Computed values

According to a search for surface states (r2SCAN), monoclinic Al2Cu2Te3Se (C2) (remark: may differ on a face or cut of like energy) has a calculated part of the gap that surface states fill of 0.00 eV, a calculated reach of filled surface states into the gap of 0.00 eV and a calculated reach of empty surface states into the gap of 0.00 eV. According to LDA, the (010) surface of Zr4IrPt3Au4 (Amm2) has a surface energy of 1.70 J/m2.